Calculated properties

- a-SiO2 (4.1 OH/nm²), MoO2Cl2 adsorbed on a full inhibitor layer of HCOOH (bound by HCOOH + OH* → CHO2* + H2O; 4.1 per nm²), less one molecule per cell,, 1.45 nm² cell: transition-state theory on rev-vdW-DF2//r2SCAN+rVV10 (remark: not checked against measurements; one patch of a glass that a learned potential made; the slab has a lower form; with estimated vibrations) Arrhenius activation energy of molecular desorption (400 °C) 0.84 eV, log10 of the rate constant of molecular desorption in s⁻¹ (250 °C) 9.8, log10 of the rate constant of molecular desorption in s⁻¹ (400 °C) 11.7, log10 of the rate constant of molecular desorption in s⁻¹ (550 °C) 12.8